Calculated properties

## OH-terminated α-cristobalite SiO2(101) with 4.9 single Si-OH groups per nm², band of the bend of OH bonded to Si (mixed with the Si-O stretch of OH bonded to Si; motion of the slab's own bonds; 5 modes per cell) at the reacting site after the step Sn-O-H* + HfCl4 → Sn-O-HfCl3* + HCl (earlier: SnCl4 binds at O-H and loses Cl as HCl, then H2O replaces the grafted group's Cl with OH, releasing HCl (three times)), 1.6 nm² surface cell
rev-vdW-DF2 results
remark: such values missed their lab check in r2SCAN+rVV10; the product may have lower forms
ω_harm (intensity-weighted mean): 873 cm⁻¹